Q: What does r2SCAN+rVV10 give for K2CuAuCl6 (C2/m)?
A: The E_f is -1.32 eV/atom.

Q: What does r2SCAN+rVV10 give for YKCs2Br6 (P4_2/m)?
A: The total magnetic moment per atom is 0.00 Bohr magnetons per atom.